DFT results

Ag₃Te₂ (#113); HSE06 hybrid DFT (remark: doubtful: it includes the strain energy of another functional's geometry); E_form -0.1 eV/atom
GaRh₉W₂ (#123), Ta dopant on a W site (Ta_W), site fraction 1/8; DFT (PBEsol); DOS within ~0.4 eV of E_F 0.712 states/eV per atom
RbO2 (C2/c), (010) surface, 9.0 Å film; r²SCAN+D3(BJ); DOS within ~0.2 eV of E_F 1.659 states/eV per atom
Cu₆NiCo(11-20) slab (#156), 3.7 Å thin film; DFT (PBEsol); vacuum work function 4.6 eV
CuAuRb₂Te₂, film with its surfaces parallel to the (100) planes, around 8 Å in thickness, indices relative to the ordered structure's axes, outermost Rb exchanged for Cs; r2SCAN meta-GGA; electron affinity 1.4 eV
Cu₂Pd₅Ti(100) slab (#139), 7.9 Å thin film; HSE06 hybrid DFT; DOS within ~0.2 eV of E_F 0.203 states/eV per atom
Zn₂SnTiHf₂N₂ (#38); HSE06 hybrid DFT; calculated VBM–CBM gap 0.0 eV
Ge₃N₄ (#141), Au dopant on a Ge site (Au_Ge) (6-fold site), site fraction 1/12; DFT (PBEsol); calculated maximum gap around the Fermi energy 1.149 eV; calculated gap between the highest occupied and lowest unoccupied levels 0.000 eV